Calculated properties

BLYP predicts that BaAg2SiS3Se in Cm has a direction-averaged hole mass m_h (harmonic mean) of 0.646 m_e. PBEsol gives tetragonal K2NaSbO4 in I-4 a bulk modulus K of 27 GPa. r2SCAN predicts that rhombohedral Ga5N3As2 in R3m has an average volume per atom of 15.5 A^3/atom. r²SCAN+rVV10 gives Mo4S3SeTe4 in P3m1 a frequency of the lowest Γ-point optical mode (negative values denote imaginary frequencies) of 16.07 cm⁻¹. SCAN+rVV10 predicts that cubic Li3SbS4 in P-43m ((001) biaxial strain, ε = +0.5%) has a theoretical direct band gap of 1.578 eV. PBEsol gives monoclinic Ba2SnPbO6 in C2/m (uniaxial strain ε = +2% along [100]) (remark: without LO-TO splitting) a highest phonon wavenumber at q = 0 (without LO–TO splitting) of 650 cm⁻¹. r²SCANh gives In3N2P in P31m a theoretical E_g of 0.19 eV. PET-OMat-S (machine-learned potential) gives Zr2TiMo3N6 in P312 (remark: without LO-TO splitting) a highest phonon wavenumber at q = 0 (without LO–TO splitting) of 589 cm⁻¹. SevenNet-0 (machine-learned potential) predicts that tetragonal YCuP2 in I-4m2 has a ΔH_f of -0.88 eV/atom. r2SCAN gives rhombohedral Zr2CO in R-3m (2 GPa) an average volume per atom of 12.5 A^3/atom. r2SCAN gives orthorhombic CsNa2Bi in Pmmn (remark: without LO-TO splitting) a highest phonon wavenumber at q = 0 (without LO–TO splitting) of 183 cm⁻¹. GAM predicts that rhombohedral V2Mo3 in R-3m has an electronic density of states near the Fermi level (within about 0.2 eV) of 0.611 states/eV per atom. r2SCAN predicts that tetragonal HfTiNbSn in P4mm has an electronic density of states near the Fermi level (within about 0.2 eV) of 0.645 states/eV per atom, a ⟨v_F⟩ of 3.966 10⁵ m/s, a free-carrier plasma energy averaged over all directions of 3.877 eV, a bare in-plane plasma frequency ω_p,ab of 3.955 eV, a c-axis unscreened plasma energy of 3.716 eV and a directionally averaged resistivity–mean free path product of 14.36 10⁻¹⁶ Ω m². vdW-DF2 predicts that cubic Rb4ClBr3 in Pm-3m has a CBM effective mass of 0.38 m_e. HSE06 predicts that orthorhombic Pb3Si5 in Pmm2 has an electronic density of states near the Fermi level (within about 0.4 eV) of 0.176 states/eV per atom. r²SCAN+D3(BJ)-ATM gives monoclinic K2HSeI in P21/m an average high-frequency dielectric constant of 2.873 and a static refractive index n(0) averaged over directions of 1.695. HSE12s gives monoclinic BaSrBi2O2Te3 in Cm a theoretical E_g of 1.60 eV. SevenNet-l3i5 (machine-learned potential) gives rhombohedral Rb2InBiCl6 in R3 an elastic modulus C44 of 4.50 GPa, a Hill-averaged Poisson ratio of 0.433, a polycrystalline longitudinal sound velocity of 2.313 km s⁻¹, a transverse sound velocity v_t of the polycrystalline aggregate of 0.795 km s⁻¹ and a Debye temperature derived from elastic moduli of 81.64 K. LDA gives rhombohedral RbLi2As in R3m (remark: doubtful: it includes the strain energy of another functional's geometry) a ΔH_f of -0.59 eV/atom. r2SCAN predicts that ScInW2O8 in P-3m1 (at 6 GPa) has a frequency of the lowest Γ-point optical mode (negative values denote imaginary frequencies) of -76.64 cm⁻¹, an average high-frequency dielectric constant of 3.824, a static refractive index n(0) averaged over directions of 1.955 and a birefringence Δn (n_e − n_o) of -0.120. PET-MAD-S 1.6 (machine-learned potential) predicts that tetragonal Ca2Ag2SeTeF2 in P4mm (remark: without LO-TO splitting) has a highest phonon wavenumber at q = 0 (without LO–TO splitting) of 286 cm⁻¹. PET-MAD-S 1.6 (machine-learned potential) gives stannite CuZn2InS4 in I-42m (+2.4% uniaxial strain along [110]) a strain energy of 2.679 meV atom⁻¹ and a stress along the uniaxial loading direction (positive for tension) of 1.763 GPa. HSE06 gives B-type Y2O3 (uniaxial [100] strain of +2.25%, laterally clamped) a mean nearest-neighbor separation of 2.241 Å, a shortest Y–neighbor distance in the first coordination shell of 2.202 Å and a distance from Y to its farthest first-shell neighbor of 2.776 Å. vdW-DF-cx gives hexagonal V3Pd4 in P6/mmm an electronic density of states near the Fermi level (within about 0.2 eV) of 0.857 states/eV per atom.